Calculated properties

single Bi adatom on bare W-terminated WC(0001), unreacted on the surface by r2SCAN+rVV10 (remark: this method missed its lab check) -> energy released on adsorbing a free atom from vacuum (positive if exothermic) 4.18 eV